First-principles data

MoP (space group No. 187), Ni diffusing by the vacancy mechanism, substitutional on the P site, paired with V_P by DFT (r2SCAN) (remark: not checked against measurements; an upper bound; activation energies built on it missed their lab check) => migration energy in the (001) plane 1.85 eV, E$_m$ (3D), upper bound 3.39 eV, E$_{saddle}$,max (solute hops) − E$_{min}$ (solute–vacancy pair) 0.86 eV
Ni3Si (space group Pm-3m), In migration by the interstitial mechanism by optB86b-vdW on r2SCAN geometries (remark: not checked against measurements; a lower, disordered structure isn't counted) => 3D migration barrier 1.91 eV, dissolution energy of In at the rate-limiting saddle point (reference: bulk indium) 6.63 eV
TiB$_2$ (space group No. 191), Ge diffusing by the vacancy mechanism, substitutional on the Ti site, paired with V_Ti by optB86b-vdW on r2SCAN geometries (remark: not checked against measurements; activation energies built on it missed their lab check) => migration energy in the (001) plane 4.74 eV, E$_m$ (3D), upper bound 8.29 eV, E$_{saddle}$,max (solute hops) − E$_{min}$ (solute–vacancy pair) 4.74 eV
anatase (TiO$_2$), N interstitial migration, path: the lowest for long-range travel within one plane, charge -1 by DFT (r2SCAN) (remark: not checked against measurements) => migration energy ΔE$_m$ 2.04 eV, activation volume for migration (positive when the barrier increases with pressure) -0.4 Å^3, ∂E$_m$/∂ε$_{biax}$ in the (001) plane, tensile strain positive 23 meV/%, min. dE_m/dε over orientations (uniaxial stress ∥ [100], tensile ε > 0) -21 meV/%, maximum strain derivative of the migration barrier over orientations, uniaxial stress along [100] (tensile strain positive) 39 meV/%
diffusion of the Si self-interstitial along the Σ5 (310)[001] symmetric tilt grain boundary in fluorite CoSi2 by DFT (r2SCAN) (remark: not checked against measurements; the defect's lowest form includes an antisite, and might come apart; a path might leave an antisite behind) => activation energy for migration along [001] 1.39 eV
ScAl (space group No. 221), Ni diffusing by the vacancy mechanism, substitutional on the Al site, paired with V_Al by optB86b-vdW on r2SCAN geometries (remark: not checked against measurements; the whole cell distorts, so it may depend on the cell's size; activation energies built on it missed their lab check) => 3D migration barrier 2.25 eV, E$_{saddle}$,max (solute hops) − E$_{min}$ (solute–vacancy pair) 2.25 eV
in-plane migration of the substitutional S plus Ru-site vacancy pair along the Σ3 (112)[1-10] symmetric tilt boundary of RuAl with the CsCl structure by DFT (PBEsol) (remark: not checked against measurements; the defect's lowest form includes an antisite, and might come apart; a path might leave an antisite behind) => activation energy for migration along [1-10] 2.39 eV, activation energy for migration along [11-1] 2.72 eV, migration barrier along the easiest direction, referenced to bulk 0.33 eV, migration barrier in the easiest direction minus the bulk's, plus the segregation energy -0.38 eV
Ta$_2$C (space group No. 164), Ru interstitial migration by RPBE on r2SCAN geometries (remark: not checked against measurements) => migration energy in the (001) plane 2.91 eV, E$_m$ (3D), upper bound 3.57 eV
RuSi (space group No. 221), Cr diffusing by the vacancy mechanism, substitutional on the Si site, paired with V_Si by PBEsol on r2SCAN geometries (remark: not checked against measurements; activation energies built on it missed their lab check) => 3D migration barrier 3.92 eV, E$_{saddle}$,max (solute hops) − E$_{min}$ (solute–vacancy pair) 3.92 eV
HfN (space group Fm-3m), Ga migration by the vacancy mechanism, on Hf's site, paired with a vacancy of Hf by DFT (r2SCAN) (remark: not checked against measurements; activation energies built on it missed their lab check) => 3D migration barrier 3.40 eV, E$_{saddle}$,max (solute hops) − E$_{min}$ (solute–vacancy pair) 0.93 eV
Nb$_2$N (space group No. 162), In diffusing by the vacancy mechanism, substitutional on the Nb site, paired with V_Nb by optB86b-vdW on r2SCAN geometries (remark: not checked against measurements; activation energies built on it missed their lab check) => migration energy in the (001) plane 3.29 eV, E$_m$ (3D), upper bound 3.68 eV, E$_{saddle}$,max (solute hops) − E$_{min}$ (solute–vacancy pair) 0.88 eV
Ni (space group No. 225), diffusion of Ni-site Ta via Ni vacancies, path: the lowest for long-range travel by DFT (PBEsol) => migration energy ΔE$_m$ 1.15 eV
PtAl$_2$ (space group No. 225), Au diffusing by the vacancy mechanism, substitutional on the Al site, paired with V_Al by RPBE on r2SCAN geometries (remark: not checked against measurements; an upper bound; activation energies built on it missed their lab check) => 3D migration barrier 0.83 eV, E$_{saddle}$,max (solute hops) − E$_{min}$ (solute–vacancy pair) 0.55 eV
diffusion of the pair of substitutional As and a vacancy on Si sites along the Σ5 (001) twist grain boundary in diamond-cubic Si, defect charge state 0 by DFT (PBEsol) (remark: not checked against measurements; the saddle's electronic state is unsure) => activation energy for migration along [310] 1.75 eV, migration barrier along the easiest direction, referenced to bulk 0.79 eV, migration barrier in the easiest direction minus the bulk's, plus the segregation energy -0.96 eV
HfB2 (space group P6/mmm), Co migration by the interstitial mechanism by optB86b-vdW on r2SCAN geometries (remark: not checked against measurements) => migration energy in the (001) plane 1.68 eV, 3D migration barrier 2.12 eV, energy of the true interstitial relative to the lowest-energy configuration, in which it occupies a host site 1.40 eV, direct interstitial hopping barrier (no intermediate substitutional configuration) 0.28 eV
Ta4N5 (space group I4/m), Re migration by the interstitial mechanism by DFT (r2SCAN) (remark: not checked against measurements; a lower path may be missing) => 3D migration barrier 4.55 eV, dissolution energy of Re at the rate-limiting saddle point (reference: bulk rhenium) 8.33 eV
RuTi (space group No. 221), Sb diffusing by the vacancy mechanism, substitutional on the Ti site, paired with V_Ti by PBEsol on r2SCAN geometries (remark: not checked against measurements; activation energies built on it missed their lab check) => 3D migration barrier 2.77 eV, E$_{saddle}$,max (solute hops) − E$_{min}$ (solute–vacancy pair) 2.75 eV
α-BeO, Hf interstitial migration, path: the lowest for long-range travel within one plane, charge +4 by hybrid DFT (HSE06) (remark: not checked against measurements) => migration energy ΔE$_m$ 2.11 eV
in-plane migration of the substitutional Cl plus Al-site vacancy pair along the Σ3 (111)[1-10] symmetric tilt boundary of IrAl with the CsCl structure by DFT (r2SCAN) (remark: not checked against measurements) => activation energy for migration along [1-10] 1.59 eV, activation energy for migration along [11-2] 1.59 eV, migration barrier along the easiest direction, referenced to bulk -0.88 eV, migration barrier in the easiest direction minus the bulk's, plus the segregation energy -1.02 eV
hexagonal close-packed Ti, diffusion of Ti-site Pd via Ti vacancies, path: the lowest for long-range travel within one plane by DFT (r2SCAN) => migration energy ΔE$_m$ 0.88 eV
NbC (space group No. 225), Os interstitial migration by PBEsol on r2SCAN geometries (remark: not checked against measurements; the ideal crystal is unstable in this method) => 3D migration barrier 1.16 eV, dissolution energy of Os at the rate-limiting saddle point (reference: bulk osmium) 10.28 eV
TiSi$_2$ (space group No. 63), Zn diffusing by the vacancy mechanism, Si-site substitution plus Si vacancy, a < c < b cell convention by RPBE on r2SCAN geometries (remark: not checked against measurements; activation energies built on it missed their lab check) => E$_m$ along [100] 0.73 eV, upper bound on the migration barrier within the (010) plane 0.75 eV, E$_m$ (3D), upper bound 1.86 eV, E$_{saddle}$,max (solute hops) − E$_{min}$ (solute–vacancy pair) 0.57 eV
Ni adatom on Ni/Si-terminated δ-Ni2Si(101), non-reconstructed surface, lowest-γ termination by RPBE (remark: the same calculation in r2SCAN missed its lab check on pure metals' adatoms; a lower path may exist; uses lower magnetic states in which it wasn't relaxed) => activation energy for migration across [010] 1.36 eV, total activation energy of diffusion (E$_{form}$ + E$_{mig}$), direction perpendicular to [010], stoichiometric crystal at 300 °C 1.85 eV
RhAl (space group Pm-3m), Ti migration by the vacancy mechanism, on Rh's site, paired with a vacancy of Rh by DFT (r2SCAN) (remark: not checked against measurements; an upper bound; activation energies built on it missed their lab check) => 3D migration barrier 3.66 eV, E$_{saddle}$,max (solute hops) − E$_{min}$ (solute–vacancy pair) 2.50 eV
TiC (space group Fm-3m), Ta migration by the interstitial mechanism by DFT (r2SCAN) (remark: not checked against measurements; a lower path may be missing) => 3D migration barrier 3.55 eV, dissolution energy of Ta at the rate-limiting saddle point (reference: bulk tantalum) 11.00 eV, direct interstitial hopping barrier (no intermediate substitutional configuration) 0.80 eV
diffusion of the interstitial O along the (112)[1-10] symmetric tilt grain boundary in C11b WSi2 by DFT (PBEsol) (remark: not checked against measurements; some host atoms leave their sites in the lowest form) => activation energy for migration along [1-10] 1.05 eV, activation energy for migration along [11-1] 1.22 eV, migration barrier along the easiest direction, referenced to bulk 0.08 eV, migration barrier in the easiest direction minus the bulk's, plus the segregation energy -1.81 eV
TiSi (space group No. 62), Cr interstitial migration, lattice constants b < c < a by RPBE on r2SCAN geometries (remark: not checked against measurements) => E$_m$ along [010] 0.85 eV, 3D migration barrier 1.27 eV, dissolution energy of Cr at the rate-limiting saddle point (reference: bulk chromium) 4.66 eV
rhombohedral LaAlO$_3$ (space group No. 167), Fe interstitial migration, path: the lowest for long-range travel along one line, charge +3 by DFT (PBEsol) (remark: not checked against measurements) => migration energy ΔE$_m$ 2.02 eV
diffusion of the interstitial C along the coincidence interface of IrAl(110) with Ta-terminated WC-type TaN(0001), matched at 9:16 surface cells, rotated by 5.9°, TaN strained by -0.4% and -4.2% by RPBE (remark: the same calculation in r2SCAN missed its lab check; an idealized interface) => activation energy for migration along [001] 2.28 eV, activation energy for migration along [1-10] 2.28 eV, migration barrier along the easiest direction, referenced to bulk 2.13 eV, migration barrier in the easiest direction minus the bulk's, plus the segregation energy -1.65 eV
NbN (space group P-6m2), Sn migration by the interstitial mechanism by DFT (r2SCAN) (remark: not checked against measurements) => migration energy in the (001) plane 3.27 eV, E$_m$ (3D), upper bound 3.50 eV, dissolution energy of Sn at the rate-limiting saddle point (reference: bulk tin) 17.30 eV, energy of the true interstitial relative to the lowest-energy configuration, in which it occupies a host site 0.55 eV, direct interstitial hopping barrier (no intermediate substitutional configuration) 3.01 eV
B1 TaC, diffusion of C-site B via C vacancies, path: the lowest for long-range travel by RPBE (remark: not checked against measurements) => migration energy ΔE$_m$ 4.01 eV
W$_2$C (space group No. 162), Ta interstitial migration by RPBE on r2SCAN geometries (remark: not checked against measurements) => E$_m$ along [001] 1.80 eV, 3D migration barrier 1.85 eV, dissolution energy of Ta at the rate-limiting saddle point (reference: bulk tantalum) 7.12 eV, energy of the true interstitial relative to the lowest-energy configuration, in which it occupies a host site 0.78 eV, direct interstitial hopping barrier (no intermediate substitutional configuration) 1.07 eV